Calculated properties

the aqueous cleavage of the Si-O bond of SiF3-OH by water, 3 further explicit waters, in pure water, associative path by DLPNO-CCSD(T)/CBS//B3LYP-D4 plus ωB97M-V/SMD solvation (remark: this method missed its lab check) → relative Gibbs energy of TS4 (Si-O bond breaking, 25 °C, separated reactants set to zero) 25.9 kJ mol⁻¹, relative Gibbs energy of the post-reaction complex (25 °C, separated reactants as zero) 21.4 kJ mol⁻¹
aqueous cleavage of the Si-Si bond of SiH(OSiH3)2-SiH3 (a cluster model of silicon's native oxide) by F⁻, 3 further explicit waters, etchant at 1 mol/L, associative path by PBE0-D3(BJ)/SMD//B3LYP-D4 (remark: this method missed its lab check) → Gibbs free energy of the fourth transition state (H transfer) relative to the separated reactants at 25 °C 57.7 kJ mol⁻¹, relative Gibbs energy of the post-reaction complex (25 °C, separated reactants as zero) -63.1 kJ mol⁻¹
attack by H2O2, with retention of its O–O bond, that ruptures the V–O bond of a VO(OH)2-OVO(OH)2 cluster representing V2O5 in aqueous medium, 3 further explicit waters, etchant at 1 mol/L, a path on which the metal first binds the new group by ωB97M-V/SMD//B3LYP-D4 (remark: this method missed its lab check; includes the metal's uptake of water; the metal may hold too few waters; forms with a further bridge, which can be much lower, were left out) → Gibbs free energy of the fourth transition state (H transfer) relative to the separated reactants at 25 °C 27.6 kJ mol⁻¹, Gibbs energy of the fourth intermediate relative to the separated reactants (with the bond whole and a new group other than water on the metal, 25 °C) 20.8 kJ/mol, relative Gibbs energy of transition state 5 (V–O scission, 25 °C, separated reactants = 0) 43.7 kJ mol⁻¹, relative Gibbs energy of the post-reaction complex (25 °C, separated reactants as zero) 21.2 kJ mol⁻¹
the aqueous cleavage of the Si-Ge bond of Si(OSiH3)3-GeH3 (a cluster model of SiGe under its native oxide) by F⁻, 3 further explicit waters, etchant at 1 mol/L, associative path by ωB97M-V/C-PCM//B3LYP-D4 (remark: this method missed its lab check) → Gibbs free energy of the fourth transition state (H transfer) relative to the separated reactants at 25 °C 27.1 kJ mol⁻¹, relative Gibbs energy of the post-reaction complex (25 °C, separated reactants as zero) -78.1 kJ mol⁻¹